First-principles data

We ran rigid-ion Morse (force field) on ordered Mg₀.₅Zn₀.₅O (Cmmm) (biaxially strained by -1.5% in the (001) plane) and found that its V/N is 12.2 Å^3/atom.
When AgCu2AsTe4 (I-42m) (+0.8% biaxial strain in the (001) plane) is calculated with r²SCAN, the V/N is 28.2 Å^3/atom.
When PtLi₃ (Pmmm) is calculated with HISS, the V/N is 14.6 Å^3/atom.
When In2B3P3As2 (R3m) is calculated with r²SCAN, the V/N is 17.5 Å^3/atom.